Computed values

* PtSnTe in Pca21, (010) surface: r2SCAN+rVV10 work function 5.02 eV
* Ba2Pd3 in Cmce, (011) surface: r2SCAN work function 2.20 eV
* monoclinic Zr5Ge2 in C2/c, #15, (201) face: r2SCAN work function 3.83 eV
* tetragonal Sc4HfN5 in I4/mmm, #139, (001) face: r2SCAN work function 2.51 eV
* tetragonal MnRhPdGa in I-4m2, #119, (100) face: r2SCAN work function 4.39 eV
* orthorhombic Sr3Zr2O6 in Cmc21, #36, (100) face: r2SCAN work function 2.65 eV
* Cr2GeC MAX phase in P63/mmc, (10-10) surface: r2SCAN work function 4.36 eV
* orthorhombic Zr2Al5Ge in Cmmm, #65, (101) face: PBEsol work function 4.08 eV
* cubic Pd6Ga2B in Fm-3m, #225, (211) face: PBEsol work function 4.83 eV
* orthorhombic ErRh3Be2 in Imma, #74, (001) face: PBEsol work function 4.28 eV
* cubic Pt9As8 in Fm-3m, #225, (331) face: r2SCAN+rVV10 work function 5.05 eV
* rhombohedral K2Y2Se3 in R-3m, #166, (0001) face: r2SCAN+rVV10 work function 2.96 eV
* orthorhombic YGe2 in Cmcm, #63, (111) face: r2SCAN work function 3.78 eV
* monoclinic Ti2NbC2 in C2/c, #15, (10-1) face: r2SCAN work function 3.84 eV
* TiNi2Rh in P4/mmm, (101) surface: r2SCAN work function 4.11 eV
* tetragonal Na14Li in P42/mnm, #136, (101) face: r2SCAN work function 2.69 eV
* tetragonal Pr3Sm2Ge3 in P4/m, #83, (211) face: r2SCAN work function 2.84 eV
* Nb3Ir in Pm-3n, (310) surface: r2SCAN work function 4.06 eV
* monoclinic Rh2SnAs in P21, #4, (102) face: r2SCAN+rVV10 work function 4.60 eV
* TaGaSb in P4/nmm, (001) surface: PBEsol work function 4.64 eV
* cubic RaNbO3 in Pm-3m, #221, (110) face: r2SCAN work function 2.88 eV
* rhombohedral Ni2Al5Se2 in R-3m, #166, (0001) face, non-spin-polarized: r2SCAN work function 5.16 eV
* trigonal Y5Cu4Sb3 in P-3m1, #164, (01-12) face: r2SCAN work function 3.81 eV
* tetragonal HfPt5Be in P4/mmm, #123, (001) face: r2SCAN work function 4.82 eV
* orthorhombic Ca3Lu2Ge5 in Pnma, #62, (001) face: r2SCAN work function 3.41 eV
* triclinic MoSb2Te in P-1, #2, (101) face: r2SCAN work function 4.39 eV
* monoclinic Mn5Si in C2/m, #12, (010) face: r2SCAN work function 4.40 eV
* TaNb in P42/mmc, (210) surface: r2SCAN work function 3.93 eV
* tetragonal Tb15P14 in I4/m, #87, (130) face: r2SCAN work function 3.61 eV
* monoclinic La2SiC in P21/m, #11, (100) face: r2SCAN work function 1.84 eV
* tetragonal LaOs4B4 in P42/n, #86, (100) face: r2SCAN work function 5.01 eV
* tetragonal BaMgAl in P4/nmm, #129, (001) face: r2SCAN work function 1.96 eV